When Ta8Nb8InSe6S [P4mm] is calculated with optB88-vdW, the mass density is 10.31 g cm⁻³, the energy relative to the most stable decomposition products is 22 meV/atom and the density of states at the Fermi energy is 0.58 per eV per atom.
When HgS3 [C2] is calculated with r2SCAN+rVV10, the mass density is 5.22 g cm⁻³ and the atomisation energy per atom is 2.55 eV per atom.